First-principles data

ordered Mg0.5Zn0.5O in P3m1, #156, Ag_Zn (site 1 of 2), 1 in 8 by PBEsol → substitution energy 3.90 eV